formula	system	functional	remark	core-level Zr 3d5/2 binding energy (from the vacuum level of the adsorbate-free surface, calibrated to one measured line) [eV]
clean monoclinic ZrO2(-111) surface	surface Zr atom (bonded to 6 O, and to O of the adsorbate; 1.1 Å below the adsorbate-free surface's top heavy atom; one of 2 alike) beside the adsorbed product of the step MoO2Cl2 → MoO2Cl* + Cl*, adsorbate coverage of 0.75 per nm²	PBEsol ΔSCF on r2SCAN+rVV10 geometries	its lab check passed, but had no case like this; its calibration, in a metal, may not carry over; the product may have lower forms; less sure for a transition metal in a compound	186.33
(101) face of alpha-cristobalite SiO2 carrying 4.9 hydroxyls per square nanometre as single silanols	Zr atom (in C4H14N3Zr; bonded to 3 N, and to 2 O of the surface) of the adsorbed product of the step O-Zr(NMe2)3* + NH3 → O-Zr(NH2)(NMe2)2* + HNMe2 (earlier: Zr(NMe2)4 binds at O-H and loses NMe2 as HNMe2), adsorbate coverage of 0.61 per nm²	PBEsol ΔSCF on r2SCAN+rVV10 geometries	its lab check passed, but had no case like this; its calibration, in a metal, may not carry over; the product may have lower forms; less sure for a transition metal in a compound	185.93
(-111)-oriented monoclinic HfO2 after surface hydroxylation (2.3 × 10¹⁴ terminal and 2.3 × 10¹⁴ bridging OH groups/cm²)	Zr atom (in C6H18N3Zr; bonded to 3 N, and to 2 O of the surface) of reacted Zr(NMe2)4 (split into C6H18N3Zr (on Hf and O) and C2H7N (with H from the slab, with no bond to the surface)), adsorbate coverage of 0.76 per nm²	HSE06 ΔSCF on r2SCAN+rVV10 geometries	its lab check passed, but had no case like this; its calibration, in a metal, may not carry over; other products may be lower; less sure for a transition metal in a compound	185.78
amorphous InGaZnO4 with 6.9 OH per nm²	Zr atom (in C8H25N4Zr; bonded to 4 N, and to 2 O of the surface) of reacted Zr(NMe2)4 (turned into C8H25N4Zr (with H from the slab, on Ga and O)), coverage 0.86 per nm²	PBEsol ΔSCF on r2SCAN+rVV10 geometries	its lab check passed, but had no case like this; one small patch, and a learned potential made the glass; the surface is metastable, as it has a lower form; its calibration, in a metal, may not carry over; other products may be lower; less sure for a transition metal in a compound	185.22